DFT results

r2SCAN predicts that Ag1 Cu1 Y1 [P2₁/c] has a states at the Fermi level of 0.64 per eV per atom.

r2SCAN+rVV10 predicts that Ag1 Ba2 Ga1 N1 [P2₁/m] has a states at the Fermi level of 0.42 per eV per atom.

r2SCAN predicts that Au1 Co1 Ta1 [Cmcm] has a states at the Fermi level of 0.37 per eV per atom.

r2SCAN gives Cr2 Ge2 La2 N1 [C2/m] a states at the Fermi level of 0.26 per eV per atom.

r2SCAN predicts that Ni5CuAl4 [P4/mmm] has a states at the Fermi level of 0.40 per eV per atom.

r2SCAN predicts that Ba2 Cu3 Si5 [Ibam] has a states at the Fermi level of 0.20 per eV per atom.

r2SCAN predicts that Ag2 Au4 Ca1 Ge1 [R3̄m] has a states at the Fermi level of 0.24 per eV per atom.

r2SCAN predicts that Al1 Ge1 La3 [Fmmm] has a states at the Fermi level of 0.55 per eV per atom.

r2SCAN gives Al1 Co6 Sc5 [Cmmm] a states at the Fermi level of 0.25 per eV per atom.

r2SCAN predicts that Au2 In1 Pd8 [C2/m] has a states at the Fermi level of 0.80 per eV per atom.

r2SCAN predicts that Y12Ni6P [Im-3] has a states at the Fermi level of 1.00 per eV per atom.

r2SCAN predicts that Al1 Ga1 Pd1 [F4̄3m] has a states at the Fermi level of 0.35 per eV per atom.